Calculated properties

| formula | space group | system | functional | remark | result |
|---|---|---|---|---|---|
| Mg₂HgZnSeTe₃ | P1 | - | vdW-DF-C09 | doubtful: it includes the strain energy of another functional's geometry | formation energy from the elements -0.58 eV atom⁻¹ |
| Pd₃Ni₃GeSi₅ | P4mm | -1.2% uniaxial strain along [110] | SevenNet-l3i5 (machine-learned potential) | doubtful: it relaxed to a cell whose proportions differ from the given one's by over 8% | volume 13.1 Å3/atom |
| FeCo₂Sn | P4/mmm | +1.6% biaxial strain in the (001) plane | MACE-MPA-0 (machine-learned potential) | - | ΔE vs. the undeformed cell 3.340 meV/atom; mean in-plane stress σ∥ (positive = tensile) 2.569 GPa |
| InAlN₂ | Pca2₁ | on the lattice of GaAlN2 | GLLB-SC | - | harmonic average of the effective mass of holes over crystal directions 0.821 mₑ |
| NbAgGe₂ | P4/nmm | - | r2SCAN meta-GGA | - | volumetric mass density 8.556 g cm⁻³; mean distance to the closest neighbouring atom 2.702 angstrom; cell parameter a 3.753 angstrom; c 9.536 angstrom; mean Nb-site bond distance (CN = 12) 2.947 angstrom |
| Fe₆GaMg | P4/mmm | - | SevenNet-0 (machine-learned potential) | without LO-TO splitting | maximum zone-center phonon frequency (no LO-TO splitting) 275 cm^-1 |
| AgMnTe₂ | R3m | - | DFT-LDA | not the ground state; doubtful | volume 22.4 Å3/atom |
| Ti₂WFe₃ | P4/mmm | - | DFT (PBEsol) | - | S-wave velocity of the polycrystalline material 2.966 km s⁻¹; ΘD (elastic) 425.0 K |